Computed values

## Sc2Fe2CoAl in #12
rMS-RPBEl results
density of states N(E) averaged over approximately EF ± 0.4 eV: 0.722 states/eV per atom
spin polarization near EF: -14.20 %
maximum site-projected spin moment: 1.881 Bohr magnetons

## LaNiCuSi2 in #129
DFT-PBEsol results
density of states N(E) averaged over approximately EF ± 0.4 eV: 0.419 states/eV per atom

## Nb2V2Pt in #10, SL with (m, n) = (1, 1)
DFT (r2SCAN) results
E_form: -0.21 eV/atom

## InAlNAs in #156
DFT (r2SCAN) results
calculated energy gap: 0.00 eV

## NbCo2Ga in #225
MS1 results
net spin moment: 0.50 μB/atom
experiment: saturation moment per atom 0.347 μB (at 4.2 or 5 K)

## BaSrMgZnSi2 in #25, SL with (m, n) = (1, 1)
PET-OMAD-S (machine-learned potential) results
E_form: -0.39 eV/atom

## monoclinic wolframite ScNbO4
DFT-PBEsol results
E_form: -3.20 eV/atom

## V4MnCrAl2 in #115, SL with (m, n) = (1, 1)
v2-sregTM results
density of states N(E) averaged over approximately EF ± 0.4 eV: 1.129 states/eV per atom

## Au2Ga in #62
DFT (LDA) results
calculated energy gap: 0.00 eV

## BaAu3Ga in #107
AM05 results
density of states N(E) averaged over approximately EF ± 0.4 eV: 0.420 states/eV per atom

## Sn3Pb3Se2Te4 in #6
DFT-PBEsol results
volume: 30.6 Å3/atom

## VPdIr4 in #12
hybrid DFT (HSE06) results
volume: 13.8 Å3/atom